DFT results

formula, symmetry, case, method, remark, result
MgZnO2, R-3m, +0.5% uniaxial strain along [11-20], PBEsol, -, strain energy per atom 0.149 meV/atom; uniaxial normal stress (compression negative) 1.212 GPa
ordered Hf₀.₂₅Zr₀.₇₅O₂, Pmm2, +1.5% biaxial strain in the (010) plane, r2SCAN, -, strain energy per atom 4.284 meV/atom; mean in-plane normal stress in the tension-positive convention 3.888 GPa
alpha-quartz O₂Si, P3₂21, +1% biaxial strain in the (0001) plane, PET-OMAD-S+D3(BJ) (machine-learned potential), -, strain energy per atom 0.619 meV/atom; mean in-plane normal stress in the tension-positive convention 0.791 GPa
GeSn5N8, Pm, +1% biaxial strain in the (001) plane, MACE-MPA-0 (machine-learned potential), -, strain energy per atom 1.783 meV/atom; mean in-plane normal stress in the tension-positive convention 1.754 GPa
MgI₂ (magnesium iodide), -, "freestanding sheet, -1.6% uniaxial strain in its plane, at right angles to a shortest lattice vector", MACE-MPA-0 (machine-learned potential), -, strain energy per atom 1.190 meV/atom; uniaxial stress (tension positive) -0.470 N/m
Hf₂NbTi₂C₅ (hafnium niobium titanium carbide), Imm2, +2% biaxial strain in the (001) plane, PET-OMat-S (machine-learned potential), -, strain energy per atom 14.50 meV/atom; mean in-plane normal stress in the tension-positive convention 9.906 GPa
ordered Ge₀.₂₅Si₀.₇₅, R3m, +1% biaxial strain in the (0001) plane, PBE, -, strain energy per atom 2.558 meV/atom; mean in-plane normal stress in the tension-positive convention 1.904 GPa
tetragonal SiS2, I-42d, -0.8% biaxial strain in the (001) plane, PBE, -, strain energy per atom 0.297 meV/atom; mean in-plane normal stress in the tension-positive convention -0.202 GPa
AlAsInSb, R3m, "-3.6% biaxial strain in the (0001) plane, other dimensions held", PET-OMAD-S (machine-learned potential), -, strain energy per atom 32.08 meV/atom; mean in-plane normal stress in the tension-positive convention -5.415 GPa
PtNiAgCu₅ intermetallic, Pmm2, "+1.5% uniaxial strain along [001], other dimensions held", EAM (force field), -, strain energy per atom 1.227 meV/atom; uniaxial normal stress (compression negative) 2.052 GPa
PtPdNi₂Ge₄ (platinum palladium nickel germanide), Pm, -2.4% uniaxial strain along [010], PBEsol, doubtful, strain energy per atom 2.572 meV/atom
GeSSn₄Te₄, R3m, +1% biaxial strain in the (11-20) plane, PBE, -, strain energy per atom 0.992 meV/atom; mean in-plane normal stress in the tension-positive convention 0.555 GPa